Computed values

We ran LAK on FeSi-type AlPd (r2SCAN-optimized geometry) and found that its G/A (ballistic) across (001) is 0.417 ×10¹⁵ S/m², its G/A (ballistic) across (110) is 0.405 ×10¹⁵ S/m² and its G/A (ballistic) across (111) is 0.420 ×10¹⁵ S/m².
When the N-decorated Σ9 (221)[1-10] symmetric tilt grain boundary in fcc Cu (interstitial solute, areal density 2.61 nm⁻²) is calculated with r2SCAN + Landauer transport (remark: this method missed its lab check on pure metals' clean boundaries), the RA_doped − RA_clean is 0.371 fΩ m², the specific resistance (resistance × area) is 0.619 fΩ m², the electron reflection coefficient R (mean) is 41.4 % and the Landauer conductance per unit cross-sectional area is 0.6686 ×10¹⁵ S/m².
We ran DD-PBE0 on HSE06 geometries on W_In–v_Ga in ZnGaInO4 [P2/m] (Ga and Zn ordered in rows, charge +2, spin 1, on the In site with 6 O at a mean 2.19 Å, about C1 symmetry, nucleus: W with 7 O at 1.79 to 2.44 Å, part of the defect, 4.5 Å from the atom with the most spin) (remark: transition-metal guests' couplings missed their lab check; the PAW potential made test molecules' isotropic parts too large; the isotropic part lacks core polarization) and found that its ¹⁸³W Fermi contact coupling a_iso is 0.07 MHz.
When the gas-phase reaction WCl5(NHMe2) → WCl5 + HNMe2 is calculated with PBE0-D3(BJ), the R(W-N_LG) in the reactant, LG = leaving group is 2.310 Å, the total Wiberg-Mayer bond index to the leaving ligand is 0.38, the k_rel (relaxed force constant) of the bond undergoing dissociation is 112 N/m, the total Bader charge of the departing ligand in the reactant complex is 0.16 e and the electronic dissociation energy to unrelaxed fragments is 193 kJ mol⁻¹.
When an O atom (bonded to 1 In and 2 Ga; 2.56 Å from the defect) at interstitial H (charge -1; as H on metal; nearest metals Ga at 1.6 Å, In at 1.8 Å, Ga at 3.3 Å, In at 3.3 Å and In at 3.5 Å) in amorphous In-Ga-O with In:Ga = 1:1 is calculated with HSE06 on r2SCAN geometries (remark: such values missed their lab check; a learned potential made the glass; usually not the lowest form at this charge; includes a lasting rearrangement of the glass), the nuclear quadrupole coupling constant C_Q of ¹⁷O is 3.93 MHz.
We ran rev-vdW-DF2 on scission of surface-bound CCHCHCHCCHCHC into surface-bound CCHCHCHC and CHCHC on Rh(111) (remark: this method missed its lab check) and found that its activation energy from the adsorbed reactant is 1.32 eV.
We ran r2SCAN on r2SCAN+rVV10 geometries on a C atom (in C6H20HfN3O3Zr; bonded to 3 H and N; one of 6 alike) of the adsorbed product of the step Hf-O-H* + Zr(NMe2)4 → Hf-O-Zr(NMe2)3* + HNMe2 (earlier: HfCl4 binds at O-H and loses Cl as HCl, then H2O replaces the grafted group's Cl with OH, releasing HCl (three times)) on α-cristobalite SiO2(101) surface with 4.9 single silanol groups per nm² (adsorbed at a surface density of 0.61 × 10¹⁴ per cm²) (remark: the product may have lower forms) and found that its ground-state q_Bader(C) is 0.36 e, its C Bader charge (core-hole state, incl. hole charge) is -0.74 e, its increase in the adsorbate's Bader electron population with the core hole (an overestimate of the charge transfer) is 0.08 and its initial-state ΔBE(C 1s) range across like atoms (max − min) is 0.44 eV.
We ran r2SCAN-D4//ωB97X-D3(BJ) on the reaction CH2FBr(g) + e⁻ → CHFBr⁺(g) + H⁻(g) + e⁻ (remark: not checked against measurements) and found that its minimum energy thermochemically required for the reaction at 0 K is 11.70 eV.